Computed values

Calculations on Rh$_3$GaFeCu$_3$O$_9$ (space group P3m1) with r2SCAN+U yield a density of 6.56 g/cm^3 and an E$_{compound}$ − E$_{competing}$ phases of 35 meV/atom.

Calculations on RhScNiO$_5$ (space group Cc) with r2SCAN+U yield an E$_f$ of -1.83 eV atom⁻¹.

Calculations on IrNiMoSi$_2$ (space group Pm) with r2SCAN yield a density of 10.06 g/cm^3, an E$_{compound}$ − E$_{competing}$ phases of 60 meV/atom, a cohesive energy of 5.89 eV atom⁻¹ and a DOS at the Fermi level of 0.55 per eV per atom.

With r2SCAN+rVV10, we obtain for Bi$_2$SiTe$_5$ (space group R$\bar{3}$m) a volume per atom of 31.5 A^3/atom.